DFT results

bare Cu(111) versus bare amorphous HfO2, initial uptake of tetrakis(tert-butoxo)hafnium with no inhibitor, precursor at 10 Pa | transition-state theory on optB88-vdW//r²SCAN+rVV10 (no better than guessing on published processes) (remark: r2SCAN+rVV10 missed its lab check on sticking probabilities; first steps on ideal surfaces, not a film's selectivity; one patch of a glass that a learned potential made; this approach missed its lab check on selectivity; uptake on bare HfO2 may be too high) | log10 of the uptake rate on Cu(111) over that on bare HfO2 (150 °C): -0.5